Calculated properties

HSE06+D3 predicts that YBi3Te6 [R3m] has a ΔH_f of -0.60 eV per atom.
r2SCAN predicts that Fe2Al3 [I4/mmm] has a ΔH_f of -0.20 eV per atom.
r2SCAN+D4 predicts that Ac2Ga2Te [R-3m] has a ΔH_f of -1.22 eV per atom.
vdW-DF-cx predicts that Hf2CuGa3 [Cm] has a ΔH_f of -0.46 eV per atom.
r2SCAN+rVV10 gives Na2MnSnS4 [P2/m] a ΔH_f of -1.05 eV per atom.
r2SCAN gives K2CdSnO4 [I-4] a ΔH_f of -1.60 eV per atom.
r2SCANh gives orthorhombic calcium titanium oxide [Pnma] a ΔH_f of -3.47 eV per atom. Experiment gives CaTiO3 (Pnma) a formation enthalpy of -1660.6 kJ/mol (298 K).
PBEsol predicts that In4Bi3As [P-43m] has a ΔH_f of 0.02 eV per atom.
r2SCAN predicts that AuGaTe2 [Ibam] has a ΔH_f of -0.30 eV per atom.
HSE06 predicts that Ag2CdGeTe4 [Pc] has a ΔH_f of -0.28 eV per atom.
r2SCAN predicts that NiAs-type vanadium phosphide has a ΔH_f of -0.92 eV per atom. As measured, it has a formation enthalpy of -255.2 kJ/mol (298 K, relative to red phosphorus).
r2SCAN+rVV10 predicts that Cs2CdGeTe4 [I-42m] has a ΔH_f of -0.76 eV per atom.